According to r²SCAN+rVV10, CsSbSe3 (Immm) has a shear modulus G of 6 GPa and a Young modulus of 16 GPa.
According to r2SCAN, rhombohedral RbNa2Pd3P2 (R-3m, No. 166) has a shear modulus G of 25 GPa and a Young modulus of 62 GPa.